zincblende boron nitride, C_{i} center, charge state +1, 1 unpaired electron / PBEsol (remark: from a small supercell, whose images affect the defect strongly) / distance between C and its nearest N neighbour 1.23 Å / spring constant for stretching between carbon and the closest nitrogen atom 71.5 eV/Å² / shortest C–B distance around C (×2) 1.51 Å / spring constant along the C–B axis for each of the 2 nearest B atoms 20.1 eV/Å²